{"formula": "Si vacancy near the interface of coherently strained Ge on Si(001)", "case": "0.7 Å into the Si from interface 1, at a site bonded to 2 Ge + 2 Si", "xc": "TASK", "remark": "one site in one model; shallow levels aren't counted; a nearby site is lower; a lower state of another sort isn't counted", "most stable defect charge state with the Fermi energy at the top of the germanium valence band [e]": -1, "most stable charge state for a Fermi level at the Ge conduction-band edge [e]": -2}
{"formula": "hydroxylated α-cristobalite SiO2(101) with 4.9 single silanols per nm²", "case": "reaction O-Hf(C5H5)2Me* + H2O → O-Hf(C5H5)2(OH)* + CH4 (co-reactant's ligand exchange; following O-H* + HfCp2Me2 → O-Hf(C5H5)2Me* + CH4; the grafted Hf is bonded to one O of the surface), 1.63 nm² cell", "xc": "r2SCAN+rVV10", "remark": "the saddle may be that of another motion", "ZPE correction to the activation barrier, relative to the adsorbed state [eV]": -0.06, "ZPE correction to the transition state energy, referenced to the separated reactants [eV]": 0.06}
{"formula": "amorphous gallium zinc oxide with an atomic Ga:Zn ratio of 2:1", "case": "O atom (bonded to 2 Ga and 1 Zn at 1.84 to 1.94 Å) (the 2nd highest in coupling of 3 such), defect-free, quenched sample 5", "xc": "LAK on r2SCAN geometries", "remark": "such values missed their lab check; a learned potential made the glass", "nuclear quadrupole coupling constant C_Q of ¹⁷O [MHz]": 4.29}
{"formula": "monoclinic hafnium oxide", "case": "selenium substitutional on oxygen, threefold O site, neutral, Se relaxed off the site, 1e20 defects/cm³", "xc": "PBEsol (partly with r2SCAN force constants) + T-matrix and Boltzmann transport", "remark": "the same calculation in r2SCAN missed its lab check; the host's anharmonic force constants fit less well than usual", "average defect scattering rate of 1.5 THz phonons from the force-constant difference alone [ns⁻¹]": 3.8, "average defect scattering rate of 2 THz phonons from the force-constant difference alone [ns⁻¹]": 16, "average defect scattering rate of 3 THz phonons from the force-constant difference alone [ns⁻¹]": 61, "average defect scattering rate of 4 THz phonons from the force-constant difference alone [ns⁻¹]": 72, "average defect scattering rate of 6 THz phonons from the force-constant difference alone [ns⁻¹]": 120, "average defect scattering rate of 8 THz phonons from the force-constant difference alone [ns⁻¹]": 130}
{"formula": "a Ge dangling bond (backed by three Ge) near the interface of GeO2 on Ge(110)", "case": "0.9 Å into the Ge from interface 1", "xc": "HSE", "remark": "one site in one model; this method missed its lab check", "isotropic 73Ge hyperfine splitting constant of the atom bearing the most spin density, in the 0 charge state [MHz]": -152.5}
{"formula": "amorphous In-Ga-Zn-O (In:Ga:Zn = 1:2:1)", "case": "O atom (bonded to 1 In and 2 Ga; 2.69 Å from the defect) at an O vacancy (charge +2; the missing O was bonded to 1 In, 1 Ga and 2 Zn; nearest metals Ga at 2.5 Å, In at 2.6 Å, Zn at 2.6 Å, Zn at 3.4 Å and Ga at 3.5 Å)", "xc": "HSE06 on r2SCAN geometries", "remark": "such values missed their lab check; a learned potential made the glass", "nuclear quadrupole coupling constant C_Q of ¹⁷O [MHz]": 4.89}
{"formula": "gas-phase dissociative electron attachment e⁻ + Ni(Me-amd)2 → Ni(Me-amd) + Me-amd⁻", "case": "Me-amd: N,N'-dimethylacetamidinato", "xc": "B2GP-PLYP-D3(BJ)//ωB97X-D3(BJ)", "remark": "not checked against measurements", "Eth (thermochemical, 0 K) [eV]": 1.63}
{"formula": "zirconium trialuminide (Al3Zr)", "sg": "#221", "case": "complex formed by a nitrogen interstitial defect and a vacant zirconium site", "xc": "RPBE", "remark": "not checked against measurements", "ΔEf relative to the most stable N site (Al-rich limit set by E_f = 0 for a native defect) [eV]": 0.00, "ΔEf relative to the most stable N site (Zr-rich limit set by E_f = 0 for a native defect) [eV]": 0.95, "relative formation energy of N (most stable site = 0) at chemical potentials midway between the two limits [eV]": 0.22}
{"formula": "amorphous Ta2O5 with a surface OH density of 4.7 nm⁻²", "case": "C atom (bonded to 2 O and C) of intact adsorbed acetic acid, coverage 0.79 per nm²", "xc": "HSE06 ΔSCF on r2SCAN+rVV10 geometries", "remark": "its lab check passed, but had no case like this; one small patch, and a learned potential made the glass; the surface is metastable, as it has a lower form; at best metastable, as a reacted form is lower; less sure, as electrons probably drifted into a level that the hole pulls down", "binding energy Eb of the carbon 1s level with respect to the vacuum level of the surface without adsorbates (calibrated to one measured line) [eV]": 294.57}
{"formula": "α-gallium nitride", "case": "complex formed by a lithium substitutional on gallium and a hydrogen interstitial defect, charge 0, spin 1/2, about Cs symmetry, nucleus: N with 4 Ga at 1.94 to 1.96 Å, 3.0 Å from the atom with the most spin, mean of 2 alike", "xc": "HSE", "¹⁴N isotropic hyperfine coupling constant [MHz]": 3.74, "nitrogen-14 anisotropic hyperfine parameter (A∥ − a)/2 [MHz]": 2.82, "¹⁴N quadrupole coupling constant e²qQ/h [MHz]": 0.28, "electric field gradient asymmetry parameter": 0.31, "spin density integrated over the atom's Voronoi cell [electrons]": 0.050, "s-projected spin magnetization within the atom's PAW sphere [electrons]": 0.002}
{"formula": "wurtzite GaN with 8.33% Mg and 8.33% Hf on the cation sublattice", "case": "(0001) film at 0% biaxial strain, one quasi-random Ga40Mg4Hf4N48 cell, uniform polarization reversal through the layered hexagonal structure", "xc": "r²SCAN", "remark": "not checked against measurements", "energy barrier for polarization reversal [meV per formula unit]": 436.0, "reaction energy of polarization switching, E_final − E_initial, without dopant rearrangement [meV per formula unit]": 3.3, "spontaneous polarization Ps (half the switched charge along c) [μC/cm2]": 126.2}
{"formula": "the product complex of the gas-phase ligand exchange BBr2CH2CH3 + Zn(C2H5)2 → BBr(CH2CH3)2 + Zn(C2H5)Br", "case": "singlet", "xc": "ωB97X-D3(BJ)", "B-Br internuclear distance for the bond broken in going from reactants to products [Å]": 2.19, "Mayer bond order for the boron–bromine bond that undergoes cleavage in the reaction": 0.64, "Zn-C internuclear distance for the bond broken in going from reactants to products [Å]": 3.51, "Mayer bond order for the zinc–carbon bond that undergoes cleavage in the reaction": 0.00, "r(B–C) for the bond made in the reaction [Å]": 1.59, "MBO of the B–C bond that forms in the reaction": 1.16}
{"formula": "3C-SiC", "sg": "F-43m", "case": "Al on Si's site next to B on Si's site, in its lowest form at each charge", "xc": "HSE", "remark": "not checked against measurements", "P_min (q = 0), lowest principal value of the elastic dipole tensor Pij (P > 0 for expansion) [eV]": -6.3, "intermediate principal elastic dipole component, charge 0 (sign convention: positive = expansive) [eV]": -0.3, "P1 in the 0 charge state (elastic dipole principal values ordered P1 ≥ P2 ≥ P3, positive for dilatation of the crystal) [eV]": 1.1}
{"formula": "NbF2Cl2⁻ formation by electron attachment to gas-phase NbF3Cl2 with loss of a neutral fluorine atom", "xc": "CCSD(T)//ωB97X-D3(BJ)", "remark": "not checked against measurements; a large triples correction; a ground state's spin is unsure", "Eth (thermochemical, 0 K) [eV]": 2.97}
{"formula": "amorphous In-Ga-Zn oxide (In:Ga:Zn = 5:1:6)", "case": "O atom (bonded to 4 Zn; 3.87 Å from the defect) at interstitial H (charge -1; as H on metal; nearest metals Zn at 1.6 Å, Zn at 1.7 Å, In at 3.1 Å, In at 3.4 Å and Zn at 3.4 Å)", "xc": "LAK on r2SCAN geometries", "remark": "such values missed their lab check; a learned potential made the glass; usually not the lowest form at this charge; includes a lasting rearrangement of the glass", "nuclear quadrupole coupling constant C_Q of ¹⁷O [MHz]": 1.42}
{"formula": "hydroxylated anatase TiO2(001), OH_t density = 4.7 nm⁻² (t = terminal)", "case": "reaction O-H* + O-TiI3* → (O)2TiI2* + HI (later ligand exchange; following O-H* + TiI4 → O-TiI3* + HI; the grafted Ti is bonded to one O and one OH of the surface), 1.28 nm² cell", "xc": "r2SCAN+rVV10", "remark": "this method missed its lab check on barriers", "barrier height [eV]": 0.41, "reverse barrier from the adsorbed products [eV]": 0.27, "energetic span δE, max(Ej − Ei) with state j after state i, desorption included [eV]": 0.43}
{"formula": "O vacancy with 2 La in place of 2 Hf beside it near the interface of orthorhombic HfO2(100) on amorphous SiO2", "case": "0.3 Å into the orthorhombic HfO2 from interface 1", "xc": "HISS", "remark": "one site in one model; a metastable level in HSE06; the same calculation in HSE06 missed its lab check", "E(+1/0) − Ev, orthorhombic HfO2 [eV]": 1.76, "E(0/-1) − Ev, orthorhombic HfO2 [eV]": 5.66, "E(-1/-2) − Ev, orthorhombic HfO2 [eV]": 5.54}
{"formula": "rhodium silicide (RhSi)", "sg": "#62", "case": "vacancy-mediated platinum diffusion, on Si's site, paired with a vacancy of Si, axes b < a < c, rich limits set by the pure elements or spontaneous vacancies, ignoring other compounds", "xc": "optB86b-vdW on r2SCAN geometries", "remark": "the same calculation in r2SCAN missed its lab check; an upper bound; diffusion in real samples may be far faster", "diffusion activation energy at the equilibrium vacancy concentration under Rh-rich conditions [eV]": 1.68, "diffusion activation energy at the equilibrium vacancy concentration under Si-rich conditions [eV]": 3.25}
{"formula": "added Pt atom in a-Si2N2O", "case": "mean over cells' lowest sites", "xc": "PBEsol on r2SCAN geometries", "remark": "not checked against measurements; a learned potential made the glass; the guest binds to a flaw of the glass in some cells; inside a band", "(2+/+) thermodynamic transition level above the valence band edge [eV]": -0.19}
{"formula": "clean Si(001)-2×1, strained by +3.0% in its plane", "case": "neutral Al atom on Si's site, 2.51 nm² cell", "xc": "r2SCAN+rVV10", "remark": "this method missed its lab check; a bare dimer is flat rather than buckled in some state; a structure isn't fully relaxed; includes a rearrangement of the surface; on this stretched face a flat dimer may be lower; the reference has a trapped carrier, so it depends on that one's depth", "E_seg, 9th → 3rd layer, under a dimer row (negative if favorable) [eV]": -0.82, "segregation energy from layer 9 to layer 4 (beneath a dimer row), negative if favorable [eV]": -1.16}
{"formula": "HfZrO4", "sg": "Pc", "case": "Al on Zr's site next to F on O's site, polar orthorhombic phase, Hf and Zr in alternate (001) planes, charge -2, on the O site with 2 Zr at 2.04 to 2.16 Å and 1 Hf at 2.13 Å, atom: F with 1 Al at 1.92 Å, 1 Hf at 2.40 Å and 1 Zr at 2.47 Å, part of the defect", "xc": "r²SCAN", "ground-state partial charge on fluorine from Bader analysis [e]": -0.88}
{"formula": "GaAl3P4", "sg": "#215", "case": "magnesium substitutional on gallium, an ordered alloy, with the pure elements as reservoirs", "xc": "rev-vdW-DF2 with HSE06 band edges", "remark": "not checked against measurements", "formation energy with the Fermi level at midgap [eV]": 0.20, "most stable charge state with the Fermi level at midgap [e]": -1}
{"formula": "Bi_3 on Mo(110)-(2×1)-O (0.5 ML, threefold hollow sites)", "case": "lowest form found, unreacted with the surface", "xc": "GGA-PBEsol", "remark": "the same calculation in r2SCAN+rVV10 missed its lab check; a cluster changed between flat and heaped in this method", "per-atom dissociation energy of the supported cluster into isolated adatoms [eV]": -0.02, "single-atom removal energy, referenced to an isolated adatom on the surface [eV]": -0.04, "binding energy per atom relative to free atoms (positive = bound) [eV]": 3.24}
{"formula": "pristine Al(111) surface", "case": "reaction NH3 → NH2* + H* (dissociative adsorption), 1.10 nm² cell", "xc": "r2SCAN+rVV10", "remark": "not checked against measurements", "adsorption energy before reaction (negative if bound) [eV]": -0.77, "reaction energy relative to the separated reactants [eV]": -0.03, "energy change from the separated reactants to the product, at the best site located [eV]": -0.47}